| crystal | symmetry | theory | result |
|---|---|---|---|
| Li3Sr2NbP4 | #164 | HSE06 hybrid DFT | net spin moment 0.00 μB per atom |
| Pd8Zn9 | #71 | r2SCAN meta-GGA | crystallographic density D_x 10.11 g/cm^3; formation energy with respect to competing phases 5 meV atom⁻¹; cohesive energy (E_coh) 3.27 eV per atom; density of states at the Fermi energy 0.22 per eV per atom |